monoclinic hafnia, Mg$_{Hf}$-Nb$_{Hf}$ complex, charge 0, spin 1/2, about C1 symmetry, nucleus: O with 1 Mg at 2.17 Å and 2 Hf at 2.17 to 2.23 Å, with the most spin; r²SCAN on HSE06 geometries (remark: this charge is never the stable one); nuclear quadrupole coupling constant of ¹⁷O: -13.2 MHz; Voronoi spin population of the atom: 0.769 electrons
monoclinic zirconium dioxide [P2$_{1}$/c], Ca$_{Zr}$-V$_{O}$ complex, charge -1, spin 1/2, on the O site with 3 Zr at a mean 2.09 Å, about C1 symmetry, nucleus: O with 2 Zr at 1.99 to 2.03 Å and 1 Ca at 2.29 Å, 3.68 Å from the atom with the most spin; r²SCAN on HSE06 geometries; nuclear quadrupole coupling constant of ¹⁷O: 1.41 MHz; Voronoi spin population of the atom: 0.022 electrons
HfZrO4 [Pc], Al on Zr's site next to a vacancy of O, polar orthorhombic phase, Hf and Zr in alternate (001) planes, charge 0, spin 1/2, on the O site with 2 Hf and 2 Zr at a mean 2.19 Å, about C1 symmetry, nucleus: O with 2 Hf at 2.06 to 2.07 Å and 1 Zr at 2.17 Å, 5.12 Å from the atom with the most spin; r²SCAN on HSE06 geometries; nuclear quadrupole coupling constant of ¹⁷O: 1.82 MHz; Voronoi spin population of the atom: 0.013 electrons
MgO [Fm-3m], Ga on Mg's site next to Ga on Mg's site, charge -1, spin 1/2, about C2h symmetry, nucleus: O with 5 Mg at 2.07 to 2.14 Å and 1 Ga at 2.16 Å, 2.16 Å from the atom with the most spin, mean of 2 alike; r²SCAN on HSE06 geometries (remark: this charge is never the stable one); nuclear quadrupole coupling constant of ¹⁷O: -1.30 MHz; Voronoi spin population of the atom: 0.038 electrons